antifluorite diberyllium boride (Fm-3m), (111)-oriented surface, 13.2 Å film
functional: r²SCAN+D3(BJ)
remark: doubtful: it includes the strain energy of another functional's geometry
surface energy σ: 2.27 J/m^2

SnGe2O6 (C2)
functional: GGA-PBEsol
direction-averaged optical dielectric constant: 3.380
mean long-wavelength refractive index: 1.839

ScInN2 (R-3m), under +1.2% of biaxial strain in the (0001) plane ({111} on the underlying cubic axes)
functional: GGA-PBE
theoretical largest energy gap near the Fermi level: 1.978 eV
theoretical HOMO-LUMO energy gap ΔE_HL: 1.978 eV

SrAgSeF (P4/nmm), (100)-oriented surface, 10.5 Å film
functional: GGA-PBE
theoretical smallest direct gap: 0.674 eV

MgZn4SeTe4 (Imm2), (100) surface, 8.7 Å film
functional: GGA-PBE
surface energy σ: 0.24 J/m^2

CaSO4 (calcium sulfate) (F-43m), (110)-oriented surface, 9.0 Å film
functional: GGA-PBEsol
average distance from each atom to its closest neighbor: 1.584 angstrom
slab thickness between the outermost nuclei: 8.148 angstrom
shortest interatomic distance: 1.437 angstrom

WHfO4 (Pmn21), (100)-oriented surface, 4.6 Å film
functional: GGA-PBE
surface energy σ: 1.59 J/m^2

BiSbSe2Te (C2/m)
functional: PBE+D3(BJ)
lattice parameter a: 19.36 angstrom
b-axis lattice constant: 4.167 angstrom
c-axis lattice parameter: 7.234 angstrom
density: 7.068 g/cc
average distance from each atom to its closest neighbor: 2.887 angstrom
cell angle beta (conventional cell): 97.07 °

rhombohedral nickel carbide
functional: r²SCAN
N(E) within ~0.4 eV of E_F: 0.553 states/eV per atom

beta-lithium gallate, (100)-oriented surface, 13.5 Å film
functional: LAK
remark: doubtful: it includes the strain energy of another functional's geometry
surface energy σ: 1.56 J/m^2

CoP2 (cobalt diphosphide) (P21/c), (001)-oriented surface, 10.2 Å film
functional: r²SCAN
electron work function: 5.21 eV

GeSc2SeTe3 (Imm2), (100) surface, 8.7 Å film
functional: GGA-PBE
surface energy σ: 0.16 J/m^2

ordered In0.5Al0.5P (P3m1), neutral aluminum-on-phosphorus antisite defect (next to 4 Al), 32-atom cell, from the pure elements
functional: PBE+D4
remark: doubtful
ΔE_f: 3.91 eV

VWN2 (Imm2), (100) surface, 4.2 Å film
functional: MACE-MPA-0 (machine-learned potential)
surface energy σ: 2.03 J/m^2

tetragonal SiS2 (I-42d), (110) surface, 6.0 Å film
functional: GGA-PBE
theoretical band gap E_g: 2.25 eV

KMgBi (P4/nmm)
functional: r²SCAN
cell volume per atom: 33.6 Å³ per atom

ordered InP0.8As0.2 (I-4m2), (100)-oriented surface, 8.5 Å film
functional: LDA
E_vac − E_CBM: 4.31 eV

SrB6 (strontium hexaboride) (Pm-3m), (110)-oriented surface, 5.9 Å film
functional: PBE+D3(BJ)
remark: doubtful: it includes the strain energy of another functional's geometry
surface energy σ: 3.12 J/m^2

SnGeSi (C2/m), (100)-oriented surface, 18.6 Å film, hydrogen-capped
functional: r²SCAN
E_vac − E_CBM: 3.96 eV

BN (boron nitride) (P-6m2), 2D sheet, 3 layers
functional: HSE06@PBE
E_vac − E_CBM: 0.84 eV
experiment: BN (cubic, F-43m): electron affinity -0.3 eV

RbSrCO3F, (11-20)-oriented slab, about 8 Å thick, with S for the outermost O
functional: GGA-PBEsol
average distance from each atom to its closest neighbor: 1.875 angstrom
separation of the outermost nuclei along the surface normal: 8.491 angstrom
nearest-neighbour distance from a substitution site to the rest of the slab: 1.723 angstrom

ordered In0.25Al0.75As (I4/mmm), (100)-oriented surface, 10.7 Å film
functional: GGA-PBEsol
average distance from each atom to its closest neighbor: 2.594 angstrom
slab thickness between the outermost nuclei: 8.515 angstrom
shortest interatomic distance: 2.537 angstrom

Bi2ScSbS3Te3 (Cm)
functional: HSE06
theoretical band gap E_g: 0.99 eV

Ta3Ge2Si4 (C2), neutral germanium-on-tantalum antisite defect (10-fold site), 27-atom cell
functional: r²SCAN
N(E) within ~0.4 eV of E_F: 0.306 states/eV per atom